Calculated properties

LAK on r2SCAN geometries predicts that an In atom (bonded to 5 O at 2.02 to 2.40 Å) in a-InGaZnO4 at a low density of 4.75 g/cm³ (defect-free quenched configuration #7) (remark: such values missed their lab check, which had only other elements; a learned potential made the glass) has a C_Q (e²qQ/h) of ¹¹⁵In of 216 MHz. HSE06 on r2SCAN geometries gives an In atom (bonded to 5 O; 2.80 Å from the defect) at interstitial H (charge -1; as a hydroxyl; nearest metals In at 2.6 Å, Ga at 2.6 Å, In at 2.8 Å, In at 2.8 Å and In at 3.1 Å) in amorphous oxide of In and Ga in the atomic ratio 3:1 (remark: such values missed their lab check, which had only other elements; a learned potential made the glass; it may ionize in a larger cell; metals trap two of the electrons, and in HSE06 such forms are almost never as stable as charge +1; includes a lasting rearrangement of the glass) a C_Q (e²qQ/h) of ¹¹⁵In of -64 MHz. HSE06 on r2SCAN geometries predicts that an In atom (neighbours O at 2.06, 2.12, 2.15, 2.17 and 2.23 Å; nearest metal In at 3.16 Å; 3.5 Å from the defect) at interstitial H (charge +1; as a hydroxyl; nearest metals In at 2.6 Å, In at 2.6 Å, In at 2.7 Å, In at 3.2 Å and In at 3.5 Å) in amorphous In-Ga-Zn oxide (In:Ga:Zn = 4:1:1) (remark: such values missed their lab check, which had only other elements; a learned potential made the glass; the structure isn't a minimum in HSE06) has a C_Q (e²qQ/h) of ¹¹⁵In of 326 MHz and a ηQ of 0.39. HSE06 on r2SCAN geometries gives an In atom (bonded to 5 O; to 6 O without the defect; 2.60 Å from the defect) at an O vacancy (charge +2; the missing O was bonded to 3 In and 1 Zn; nearest metals In at 2.3 Å, In at 2.3 Å, Zn at 2.6 Å, In at 2.6 Å and In at 3.7 Å) in amorphous In-Ga-Zn-O (In:Ga:Zn = 5:1:3) (remark: such values missed their lab check, which had only other elements; a learned potential made the glass) a C_Q (e²qQ/h) of ¹¹⁵In of 206 MHz. LAK on r2SCAN geometries gives an In atom (bonded to 5 O; 2.80 Å from the defect) at interstitial H (charge -1; as a hydroxyl; nearest metals Zn at 2.5 Å, In at 2.7 Å, In at 2.8 Å, Ga at 2.9 Å and Zn at 2.9 Å) in amorphous In-Ga-Zn-O (In:Ga:Zn = 2:2:1) (remark: such values missed their lab check, which had only other elements; a learned potential made the glass; it may ionize in a larger cell; metals trap two of the electrons, and in HSE06 such forms are almost never as stable as charge +1; includes a lasting rearrangement of the glass) a C_Q (e²qQ/h) of ¹¹⁵In of 195 MHz. LAK on r2SCAN geometries predicts that an In atom (bonded to 6 O; 3.76 Å from the defect) at interstitial H (charge -1; as a hydroxyl; nearest metals In at 2.5 Å, Zn at 2.7 Å, Zn at 2.7 Å, Zn at 2.7 Å and Zn at 2.7 Å) in amorphous In-Ga-Zn-O (In:Ga:Zn = 1:1:4) (remark: such values missed their lab check, which had only other elements; a learned potential made the glass; metals trap two of the electrons, and in HSE06 such forms are almost never as stable as charge +1; includes a lasting rearrangement of the glass) has a C_Q (e²qQ/h) of ¹¹⁵In of 105 MHz. HSE06 on r2SCAN geometries gives an In atom (bonded to 6 O; 3.94 Å from the defect) at an O vacancy (charge +2; the missing O was bonded to 4 In; nearest metals In at 2.0 Å, In at 2.1 Å, In at 2.3 Å, In at 2.6 Å and In at 3.4 Å) in amorphous oxide of In and Zn in the atomic ratio 2:1 (remark: such values missed their lab check, which had only other elements; a learned potential made the glass) a C_Q (e²qQ/h) of ¹¹⁵In of 84 MHz. HSE06 on r2SCAN geometries predicts that an In atom (bonded to 5 O; 3.88 Å from the defect) at an O vacancy (charge 0; the missing O was bonded to 3 In and 1 Ga; nearest metals In at 1.5 Å, In at 1.9 Å, Ga at 2.4 Å, In at 2.8 Å and Zn at 3.2 Å) in amorphous In-Ga-Zn-O (In:Ga:Zn = 2:1:1) (remark: such values missed their lab check, which had only other elements; a learned potential made the glass; includes a lasting rearrangement of the glass) has a C_Q (e²qQ/h) of ¹¹⁵In of 231 MHz. HSE06 on r2SCAN geometries predicts that an In atom (bonded to 5 O at 2.06 to 2.26 Å) in amorphous In-Ga-Zn-O (In:Ga:Zn = 4:2:3) (defect-free quenched configuration #3) (remark: such values missed their lab check, which had only other elements; a learned potential made the glass) has a C_Q (e²qQ/h) of ¹¹⁵In of -220 MHz. LAK on r2SCAN geometries predicts that an In atom (bonded to 5 O at 2.08 to 2.24 Å) (the lower in coupling of 2 such) in amorphous oxide of In and Zn in the atomic ratio 5:1 (defect-free quenched configuration #2) (remark: such values missed their lab check, which had only other elements; a learned potential made the glass) has a C_Q (e²qQ/h) of ¹¹⁵In of 239 MHz. HSE06 on r2SCAN geometries predicts that an In atom (bonded to 5 O; 2.61 Å from the defect) at interstitial H (charge -1; as a hydroxyl; nearest metals Zn at 2.3 Å, In at 2.6 Å, In at 2.8 Å, Zn at 2.9 Å and In at 2.9 Å) in amorphous In-Ga-Zn-O (In:Ga:Zn = 5:1:6) (remark: such values missed their lab check, which had only other elements; a learned potential made the glass; it may ionize in a larger cell; metals trap two of the electrons, and in HSE06 such forms are almost never as stable as charge +1) has a C_Q (e²qQ/h) of ¹¹⁵In of 232 MHz. r2SCAN gives an In atom (bonded to 6 O; 3.90 Å from the defect) at interstitial H (charge -1; as H on metal; nearest metals In at 1.8 Å, Zn at 2.3 Å, Zn at 2.7 Å, Zn at 2.9 Å and Zn at 3.0 Å) in amorphous In-Zn oxide (In:Zn = 1:1) (remark: such values missed their lab check, which had only other elements; a learned potential made the glass; usually not the lowest form at this charge; includes a lasting rearrangement of the glass) a C_Q (e²qQ/h) of ¹¹⁵In of -354 MHz and a ηQ of 0.67. HSE06 on r2SCAN geometries gives an In atom (with a share of the trapped electrons; neighbours O at 2.11, 2.17, 2.28, 2.28 and 2.46 Å; nearest metal Ga at 2.81 Å; 2.15 Å from the defect) at an O vacancy (charge 0; the missing O was bonded to 1 In and 3 Ga; nearest metals Ga at 1.3 Å, In at 2.2 Å, Ga at 2.4 Å, Ga at 3.0 Å and In at 3.5 Å) in amorphous In-Ga oxide (In:Ga = 1:5) (remark: such values missed their lab check, which had only other elements; a learned potential made the glass) a C_Q (e²qQ/h) of ¹¹⁵In of 266 MHz and a ηQ of 0.51. LAK on r2SCAN geometries gives an In atom (bonded to 4 O; 3.11 Å from the defect) at an O vacancy (charge +2; the missing O was bonded to 3 In; nearest metals In at 2.3 Å, In at 2.3 Å, In at 2.5 Å, In at 3.1 Å and In at 3.2 Å) in amorphous In-Ga-Zn-O (In:Ga:Zn = 10:1:1) (remark: such values missed their lab check, which had only other elements; a learned potential made the glass) a C_Q (e²qQ/h) of ¹¹⁵In of 168 MHz. LAK on r2SCAN geometries gives an In atom (bonded to 6 O at 2.11 to 2.28 Å) in amorphous In-Ga oxide (In:Ga = 1:1) (defect-free, quenched sample 1) (remark: such values missed their lab check, which had only other elements; a learned potential made the glass) a C_Q (e²qQ/h) of ¹¹⁵In of 154 MHz. LAK on r2SCAN geometries predicts that an In atom (bonded to 5 O; 3.81 Å from the defect) at an O vacancy (charge 0; the missing O was bonded to 1 In, 1 Ga and 1 Zn; nearest metals Ga at 1.4 Å, In at 1.8 Å, Zn at 2.4 Å, Zn at 3.2 Å and Zn at 3.3 Å) in amorphous In-Ga-Zn-O (In:Ga:Zn = 1:1:2) (remark: such values missed their lab check, which had only other elements; a learned potential made the glass) has a C_Q (e²qQ/h) of ¹¹⁵In of 207 MHz. r2SCAN predicts that an In atom (bonded to 6 O; to 5 O without the defect; 2.61 Å from the defect) at interstitial H (charge +1; as a hydroxyl; nearest metals In at 2.6 Å, In at 2.6 Å, In at 3.0 Å, Ga at 3.2 Å and In at 3.8 Å) in amorphous In-Ga-Zn-O (In:Ga:Zn = 3:1:1) (remark: such values missed their lab check, which had only other elements; a learned potential made the glass; the sign means little, as η is near 1) has a C_Q (e²qQ/h) of ¹¹⁵In of 291 MHz and a ηQ of 0.95. r2SCAN gives an In atom (bonded to 6 O; 2.66 Å from the defect) at interstitial H (charge -1; as H on metal; nearest metals Ga at 1.7 Å, Ga at 1.8 Å, In at 2.7 Å, Zn at 3.0 Å and Ga at 3.3 Å) in amorphous In-Ga-Zn-O (In:Ga:Zn = 2:1:2) (remark: such values missed their lab check, which had only other elements; a learned potential made the glass; usually not the lowest form at this charge) a C_Q (e²qQ/h) of ¹¹⁵In of 171 MHz and a ηQ of 0.18.